r²SCAN predicts that an O atom (bonded to 1 In and 2 Ga; 3.58 Å from the defect) at interstitial H (charge +1; as a hydroxyl; nearest metals In at 2.6 Å, Zn at 2.6 Å, Ga at 2.7 Å, In at 2.8 Å and Zn at 2.8 Å) in reduced-density amorphous InGaZnO4 (ρ = 5.24 g cm⁻³) (remark: such values missed their lab check; a learned potential made the glass) has a NQCC C_Q for ¹⁷O of 4.43 MHz and an asymmetry parameter of the nuclear quadrupole interaction of 0.17.